Computed values

1. Cu2Al3 in No. 164, (10-10) face, film thickness 3.6 Å: PBE+D3(BJ) workfunction 4.31 eV